Relaxed structures from a DFT study of InAs (F-43m); in uniaxial strain normal to (110)

They can include metastable forms, forms that only their symmetry keeps from distorting, and reference structures, such as a clean host or a free molecule. Many lattices were held, and may come from another functional.

The crystal (InAs), relaxed in r2SCAN with its uniaxial tensile strain held at 1.2% and no other strain:
{"group": "Imm2", "cell": {"a": 4.32, "b": 4.372, "c": 6.11}, "sites": [["As", "2a", 0, 0, 0.751], ["In", "2b", 0, 0.5, 0.999]]}

The crystal (InAs), relaxed in r2SCAN with its uniaxial tensile strain held at 3% and no other strain:
{"group": "Imm2", "cell": {"a": 4.32, "b": 4.45, "c": 6.11}, "sites": [["As", "2a", 0, 0, 0.7522], ["In", "2b", 0, 0.5, 0.9978]]}

The crystal (InAs), relaxed in r2SCAN with its uniaxial tensile strain held at 6% and no other strain:
{"group": "Imm2", "cell": {"a": 4.32, "b": 4.58, "c": 6.11}, "sites": [["As", "2b", 0, 0.5, 0.754], ["In", "2a", 0, 0, 0.996]]}

The crystal (InAs), relaxed in r2SCAN with its uniaxial tensile strain held at 9% and no other strain:
{"group": "Imm2", "cell": {"a": 4.32, "b": 4.709, "c": 6.11}, "sites": [["As", "2b", 0, 0.5, 0.7554], ["In", "2a", 0, 0, 0.9946]]}

The crystal (InAs), relaxed in r2SCAN with its uniaxial tensile strain held at 12% and no other strain:
{"group": "Imm2", "cell": {"a": 4.32, "b": 4.839, "c": 6.11}, "sites": [["As", "2a", 0, 0, 0.7563], ["In", "2b", 0, 0.5, 0.9937]]}

The crystal (InAs), relaxed in r2SCAN with its uniaxial tensile strain held at 15% and no other strain:
{"group": "Imm2", "cell": {"a": 4.32, "b": 4.968, "c": 6.11}, "sites": [["As", "2b", 0, 0.5, 0.7568], ["In", "2a", 0, 0, 0.9932]]}

The crystal (InAs), relaxed in r2SCAN with its uniaxial tensile strain held at 18% and no other strain:
{"group": "Imm2", "cell": {"a": 4.32, "b": 5.098, "c": 6.11}, "sites": [["As", "2b", 0, 0.5, 0.7573], ["In", "2a", 0, 0, 0.9927]]}

The crystal (InAs), relaxed in r2SCAN with its uniaxial tensile strain held at 21% and no other strain:
{"group": "Imm2", "cell": {"a": 4.32, "b": 5.228, "c": 6.11}, "sites": [["As", "2a", 0, 0, 0.7573], ["In", "2b", 0, 0.5, 0.9927]]}

The crystal (InAs), relaxed in r2SCAN with its uniaxial tensile strain held at 30% and no other strain:
{"group": "Imm2", "cell": {"a": 4.32, "b": 5.617, "c": 6.11}, "sites": [["As", "2a", 0, 0, 0.7541], ["In", "2b", 0, 0.5, 0.9959]]}

The crystal (InAs), relaxed in r2SCAN with its uniaxial tensile strain held at 24% and no other strain:
{"group": "Imm2", "cell": {"a": 4.32, "b": 5.357, "c": 6.11}, "sites": [["As", "2b", 0, 0.5, 0.7561], ["In", "2a", 0, 0, 0.9939]]}

The crystal (InAs), relaxed in r2SCAN with its uniaxial tensile strain held at 27% and no other strain:
{"group": "Imm2", "cell": {"a": 4.32, "b": 5.487, "c": 6.11}, "sites": [["As", "2b", 0, 0.5, 0.7551], ["In", "2a", 0, 0, 0.9949]]}

The crystal (InAs), relaxed in PBEsol with its uniaxial tensile strain held at 1.2% and no other strain:
{"group": "Imm2", "cell": {"a": 4.304, "b": 4.355, "c": 6.086}, "sites": [["As", "2b", 0, 0.5, 0.751], ["In", "2a", 0, 0, 0.999]]}

The crystal (InAs), relaxed in PBEsol with its uniaxial tensile strain held at 3% and no other strain:
{"group": "Imm2", "cell": {"a": 4.304, "b": 4.433, "c": 6.086}, "sites": [["As", "2b", 0, 0.5, 0.7523], ["In", "2a", 0, 0, 0.9977]]}

The crystal (InAs), relaxed in PBEsol with its uniaxial tensile strain held at 6% and no other strain:
{"group": "Imm2", "cell": {"a": 4.304, "b": 4.562, "c": 6.086}, "sites": [["As", "2b", 0, 0.5, 0.7542], ["In", "2a", 0, 0, 0.9958]]}

The crystal (InAs), relaxed in PBEsol with its uniaxial tensile strain held at 9% and no other strain:
{"group": "Imm2", "cell": {"a": 4.304, "b": 4.691, "c": 6.086}, "sites": [["As", "2b", 0, 0.5, 0.7557], ["In", "2a", 0, 0, 0.9943]]}

The crystal (InAs), relaxed in PBEsol with its uniaxial tensile strain held at 12% and no other strain:
{"group": "Imm2", "cell": {"a": 4.304, "b": 4.82, "c": 6.086}, "sites": [["As", "2b", 0, 0.5, 0.7567], ["In", "2a", 0, 0, 0.9933]]}

The crystal (InAs), relaxed in PBEsol with its uniaxial tensile strain held at 15% and no other strain:
{"group": "Imm2", "cell": {"a": 4.304, "b": 4.949, "c": 6.086}, "sites": [["As", "2b", 0, 0.5, 0.7575], ["In", "2a", 0, 0, 0.9925]]}

The crystal (InAs), relaxed in PBEsol with its uniaxial tensile strain held at 18% and no other strain:
{"group": "Imm2", "cell": {"a": 4.304, "b": 5.078, "c": 6.086}, "sites": [["As", "2b", 0, 0.5, 0.7582], ["In", "2a", 0, 0, 0.9918]]}

The crystal (InAs), relaxed in PBEsol with its uniaxial tensile strain held at 21% and no other strain:
{"group": "Imm2", "cell": {"a": 4.304, "b": 5.208, "c": 6.086}, "sites": [["As", "2b", 0, 0.5, 0.7584], ["In", "2a", 0, 0, 0.9916]]}

The crystal (InAs), relaxed in PBEsol with its uniaxial tensile strain held at 30% and no other strain:
{"group": "Imm2", "cell": {"a": 4.304, "b": 5.595, "c": 6.086}, "sites": [["As", "2b", 0, 0.5, 0.7555], ["In", "2a", 0, 0, 0.9945]]}

The crystal (InAs), relaxed in PBEsol with its uniaxial tensile strain held at 33% and no other strain:
{"group": "Imm2", "cell": {"a": 4.304, "b": 5.724, "c": 6.086}, "sites": [["As", "2a", 0, 0, 0.7535], ["In", "2b", 0, 0.5, 0.9965]]}

The crystal (InAs), relaxed in PBEsol with its uniaxial tensile strain held at 27% and no other strain:
{"group": "Imm2", "cell": {"a": 4.304, "b": 5.466, "c": 6.086}, "sites": [["As", "2b", 0, 0.5, 0.7564], ["In", "2a", 0, 0, 0.9936]]}

The crystal (InAs), relaxed in PBEsol with its uniaxial tensile strain held at 24% and no other strain:
{"group": "Imm2", "cell": {"a": 4.304, "b": 5.337, "c": 6.086}, "sites": [["As", "2b", 0, 0.5, 0.7572], ["In", "2a", 0, 0, 0.9928]]}

The crystal (InAs), relaxed in RPBE with its uniaxial tensile strain held at 1.2% and no other strain:
{"group": "Imm2", "cell": {"a": 4.423, "b": 4.476, "c": 6.255}, "sites": [["As", "2b", 0, 0.5, 0.7507], ["In", "2a", 0, 0, 0.9993]]}

The crystal (InAs), relaxed in RPBE with its uniaxial tensile strain held at 3% and no other strain:
{"group": "Imm2", "cell": {"a": 4.423, "b": 4.556, "c": 6.255}, "sites": [["As", "2b", 0, 0.5, 0.752], ["In", "2a", 0, 0, 0.998]]}

The crystal (InAs), relaxed in RPBE with its uniaxial tensile strain held at 6% and no other strain:
{"group": "Imm2", "cell": {"a": 4.423, "b": 4.688, "c": 6.255}, "sites": [["As", "2b", 0, 0.5, 0.7535], ["In", "2a", 0, 0, 0.9965]]}

The crystal (InAs), relaxed in RPBE with its uniaxial tensile strain held at 9% and no other strain:
{"group": "Imm2", "cell": {"a": 4.423, "b": 4.821, "c": 6.255}, "sites": [["As", "2b", 0, 0.5, 0.7546], ["In", "2a", 0, 0, 0.9954]]}

The crystal (InAs), relaxed in RPBE with its uniaxial tensile strain held at 12% and no other strain:
{"group": "Imm2", "cell": {"a": 4.423, "b": 4.954, "c": 6.255}, "sites": [["As", "2b", 0, 0.5, 0.7553], ["In", "2a", 0, 0, 0.9947]]}

The crystal (InAs), relaxed in RPBE with its uniaxial tensile strain held at 15% and no other strain:
{"group": "Imm2", "cell": {"a": 4.423, "b": 5.086, "c": 6.255}, "sites": [["As", "2b", 0, 0.5, 0.7559], ["In", "2a", 0, 0, 0.9941]]}

The crystal (InAs), relaxed in RPBE with its uniaxial tensile strain held at 18% and no other strain:
{"group": "Imm2", "cell": {"a": 4.423, "b": 5.219, "c": 6.255}, "sites": [["As", "2b", 0, 0.5, 0.7556], ["In", "2a", 0, 0, 0.9944]]}

The crystal (InAs), relaxed in RPBE with its uniaxial tensile strain held at 21% and no other strain:
{"group": "Imm2", "cell": {"a": 4.423, "b": 5.352, "c": 6.255}, "sites": [["As", "2b", 0, 0.5, 0.7553], ["In", "2a", 0, 0, 0.9947]]}

The crystal (InAs), relaxed in RPBE with its uniaxial tensile strain held at 27% and no other strain:
{"group": "Imm2", "cell": {"a": 4.423, "b": 5.617, "c": 6.255}, "sites": [["As", "2b", 0, 0.5, 0.7531], ["In", "2a", 0, 0, 0.9969]]}

The crystal (InAs), relaxed in RPBE with its uniaxial tensile strain held at 30% and no other strain:
{"group": "Imm2", "cell": {"a": 4.423, "b": 5.75, "c": 6.255}, "sites": [["As", "2b", 0, 0.5, 0.7515], ["In", "2a", 0, 0, 0.9985]]}

The crystal (InAs), relaxed in RPBE with its uniaxial tensile strain held at 24% and no other strain:
{"group": "Imm2", "cell": {"a": 4.423, "b": 5.485, "c": 6.255}, "sites": [["As", "2b", 0, 0.5, 0.7542], ["In", "2a", 0, 0, 0.9958]]}
